| Compound | Symmetry | Theory | Result |
|---|---|---|---|
| rhombohedral LaAgAu4Ga2 | No. 166 | DFT-r2SCAN | imaginary part of the interband dielectric function at 3 eV 7.9; imaginary part of the interband dielectric function at 5 eV 6.2 |
| trigonal TlPbPrBr6 | No. 163 | r2SCAN+rVV10 shifted to the HSE06 gap | RI (long-wavelength limit) 1.99; ion-clamped dielectric constant 3.97; real part of the complex refractive index at 589 nm 2.07; birefringence in the long-wavelength limit 0.044; 589 nm birefringence 0.051; Abbe number 18 |
| K4La3PuTe8 | R-3m | r2SCAN+rVV10 | magnetization 0.096 T |
| ScRuP | Pnma | DFT-r2SCAN | real part of the dielectric function at 633 nm 8.2; Im(ε) at 633 nm 20 |
| La4FeCl5 | C2/m | r2SCAN+rVV10 | ΔH_f -1.89 eV per atom |
| Fr2CuSb | Cmcm | r2SCAN+rVV10 | d_NN(Cu–Sb) 2.49 Å; d_NN(Fr–Cu) 3.64 Å |
| rhombohedral KNa3FeH6 | No. 166 | DFT-r2SCAN | valence-band separation E_v1 − E_v2 0.00 eV |
| triclinic C26H24Cl6Ga2P2 | No. 2 | r2SCAN+rVV10 | electron effective mass m* 4.60 m_0 |
| WMo3Te2Se2S4 | P3m1 | r2SCAN+rVV10 | plasma frequency ω_p 0.56 eV; r.m.s. Fermi speed 1.95 ×10⁵ m/s; ρλ 338 ×10⁻¹⁶ Ω m²; ω_p,min 0.00 eV; maximum Drude plasma frequency 0.68 eV; best-axis ρλ 225 ×10⁻¹⁶ Ω m² |
| triclinic AgBi6O4(PO4)4 | No. 2 | DFT-r2SCAN | hole band mass in a direction inclined at 14° to [100] 5.6 m_0; hole effective mass at 17° from the c* axis 12 m_0; hole effective mass at 11° from the normal to the ac plane 20 m_0 |
| cubic Ba2SrRhO6 | No. 225 | DFT-r2SCAN | maximum integrated spin magnetization within an atomic sphere 1.29 μB |
| orthorhombic AuInS2 | No. 62 | r2SCAN+rVV10 | S 3p-band center vs. VBM (occupied states) -3.04 eV |
| monoclinic PtAu2Zn8 | No. 12 | DFT-r2SCAN | abs. cross section per particle volume (small sphere in water, 400–700 nm) 16 μm²/μm³; abs. cross section per particle volume (small sphere in water, 700–1350 nm) 2.5 μm²/μm³ |
| orthorhombic Y2Cu2O5 | No. 62 | DFT-r2SCAN | B/G ratio 2.25; longitudinal wave velocity 6.03 km s⁻¹; sound velocity v_T (shear mode) 3.19 km s⁻¹; average elastic wave velocity v_m 3.56 km s⁻¹; Debye temperature 443 K; κ_min 1.2 W/(m K) |
| tetragonal Ti4Nb3In | No. 123 | DFT-r2SCAN | calculated E_g 0.00 eV |
| tetragonal Mg8Mn | No. 139 | DFT-r2SCAN | spectral width of the hyperbolic regime 0.00 eV; avg. Im ε_inter for λ from 800 to 2500 nm 59 |
| TaVSi | P-62m | DFT-r2SCAN | magnetization 0.33 T; spin polarization at the Fermi level -24 % |
| monoclinic C11H12O4 | No. 9 | r2SCAN+rVV10 | hole effective mass at 15° from the c* axis 12 m_0; hole effective mass along [010] 20 m_0; hole band mass in a direction inclined at 15° to [100] 25 m_0 |
| Li2AgPO4 | I-42m | DFT-r2SCAN | average Bader volume per Li atom 3.1 Å^3; average Bader volume per Ag atom 18.7 Å^3; average Bader volume per P atom 2.8 Å^3; average Bader volume per O atom 14.7 Å^3 |
| monoclinic K3Rh2IrSe6 | No. 12 | DFT-r2SCAN | d_NN(Ir–Se) 2.53 Å; d_NN(Rh–Se) 2.54 Å; d_NN(K–Se) 3.23 Å |
| rhombohedral Na2AgInF6 | No. 146 | DFT-r2SCAN | d_NN(In–F) 2.07 Å; d_NN(Na–F) 2.23 Å; d_NN(Ag–F) 2.36 Å |
| orthorhombic CuGeIrS4 | No. 74 | DFT-r2SCAN | shear modulus μ 60.9 GPa; tensile modulus 154 GPa; Poisson's ratio (μ) 0.26; crystal density 6.23 g/cm³; bulk modulus of elasticity 108 GPa; A^U 0.22 |
| monoclinic Ag2Ga4Al3 | No. 12 | DFT-r2SCAN | spectral width of the hyperbolic regime 0.00 eV; avg. Im ε_inter for λ from 800 to 2500 nm 69 |
| orthorhombic LuCuB5O10 | No. 72 | r2SCAN+U | main component V_zz of the EFG tensor at Lu -23.2 ×10²¹ V/m²; asymmetry parameter η of the Lu EFG tensor 0.50; size of the Lu NMR quadrupolar coupling C_Q 1956 MHz; highest Lu NQR frequency 408 MHz; main component V_zz of the EFG tensor at Cu -18.2 ×10²¹ V/m²; asymmetry parameter η of the Cu EFG tensor 0.13 |